Calculated properties

PdGa5Al3O14 (Cm); DD-r2SCANH with spin-orbit coupling; excess of the least direct gap over the band gap by DD-r2SCANH: 0.11 eV
wurtzite-derived Mg2SbN3 (Cmc21); DD-r2SCANH with spin-orbit coupling; excess of the least direct gap over the band gap by DD-r2SCANH: 0.00 eV
MgZnBe2Te4 (Pc); DD-r2SCANH with spin-orbit coupling; excess of the least direct gap over the band gap by DD-r2SCANH: 0.01 eV
AgInSnSe2S2 (Imma); DD-r2SCANH with spin-orbit coupling; excess of the least direct gap over the band gap by DD-r2SCANH: 0.02 eV
Sr2CO4 (Pnma); DD-r2SCANH with spin-orbit coupling; excess of the least direct gap over the band gap by DD-r2SCANH: 0.00 eV
CuCdScS3 (R3m); DD-r2SCANH with spin-orbit coupling; excess of the least direct gap over the band gap by DD-r2SCANH: 0.39 eV
In3AsSe6 (P-1); DD-r2SCANH with spin-orbit coupling; excess of the least direct gap over the band gap by DD-r2SCANH: 0.51 eV
Ga2O3 (P-3m1); DD-r2SCANH with spin-orbit coupling; excess of the least direct gap over the band gap by DD-r2SCANH: 0.31 eV